Simulation summary

SCAN predicts that PdFe2Ti (space group P4mm) (remark: doubtful) has a net spin moment of 1.16 Bohr magnetons per atom.

AM05 predicts that Ni2PtMn3Sb3 (space group P3m1) (-3% (0001) biaxial strain) has a net spin moment of 1.33 Bohr magnetons per atom.

r2SCAN meta-GGA predicts that FeCs3F5 (space group P4/mbm) has a net spin moment of 0.45 Bohr magnetons per atom.

DFT (PBEsol) gives Re4SeTe7 (space group P3m1) (on the lattice of W4SeTe7) a net spin moment of 0.02 Bohr magnetons per atom.

r2SCAN meta-GGA predicts that ErSi2 (space group P6/mmm) (-2% biaxial strain in the (0001) plane) (remark: doubtful: the run may have ended in a false, metastable or unconverged electronic or spin state) has a net spin moment of 0.79 Bohr magnetons per atom.

DFT (PBEsol) gives ZnCdEuP2 (space group P3m1) (-3% (11-20) biaxial strain) a net spin moment of 1.39 Bohr magnetons per atom.

PBE+U predicts that V3CoAg3O8 (space group P-1) has a net spin moment of 0.07 Bohr magnetons per atom.

DFT (PBEsol) predicts that VS2 (vanadium(IV) sulfide) (space group P-3m1) (lattice parameters set to HfS2 values) has a net spin moment of 0.35 Bohr magnetons per atom.